{"formula": "cesium uranate (Cs2UO4)", "sg": "I4/mmm", "case": "(001) biaxial strain, ε = +2.25%", "xc": "HSE06+BSE", "remark": "doubtful: the k-points may have missed a band edge, or a crossing of bands", "optical gap (lowest bright exciton) [eV]": 3.109}